Computed values

formula  symmetry  case  method  result  experimental value
rubidium oxide Rb2O  P-3m1  -  rev-vdW-DF2  net magnetic moment μ 0.0 Bohr magnetons per atom  -
Mg2La3Sb3O14  R-3m  ion: Cu, by: interstitial  the learned potential PET-MAD (on structures that it relaxed and DFT didn't)  activation energy for interstitial copper hopping from a machine-learning force field 1.68 eV; energy barrier for interstitial copper migration in three dimensions from a machine-learned interatomic potential 2.11 eV  -
magnesium rhodium phosphide MgRhP  Pnma  (210) surface plane  RPBE  E_ads(H) from RPBE -0.08 eV; CO adsorption energy (RPBE) -1.19 eV; H adsorption energy minus CO adsorption energy (RPBE) 1.10 eV  -
CdI2-type FeBr2  P-3m1  -  r2SCAN+rVV10  formation enthalpy -0.7 eV/atom  formation enthalpy -59.5 kcal/mol (298 K)